DFT results

Calculations on the reaction O-GeCl3* + Sb(SiMe3)3 → O-GeCl2(Sb(SiMe3)2)* + SiMe3Cl (ligand swap with a co-reactant; following O-H* + GeCl4 → O-GeCl3* + HCl; the grafted Ge is bonded to one O of the surface) on low-cristobalite SiO2(101) with 4.9 single silanol groups per square nanometre (surface supercell of 1.63 nm²) with HSE06-D3(BJ)//r²SCAN+rVV10 (remark: not checked against measurements; that state lies past the path's highest saddle) yield a reactant adsorption energy (negative if bound) of -1.12 eV.